Simulation summary

| compound | space group | case | functional | remark | result |
|---|---|---|---|---|---|
| CuAu-ordered AlAs2In | P-4m2 | Fe-for-In substitution (FeIn) | r2SCAN+rVV10 with HSE06 band edges | - | unpaired-spin count for q = 0 5; unpaired-spin count for q = -1 4 |
| Bi2Ca2O5 | P2_1/c | Bi vacancy (VBi) | r2SCAN with HSE06 band edges | By its imaginary polar vibration the perfect crystal would distort at 0 K, and these numbers are for the undistorted form | unpaired-spin count for q = -1 0.00; unpaired-spin count for q = -2 1; unpaired-spin count for q = -3 0.00 |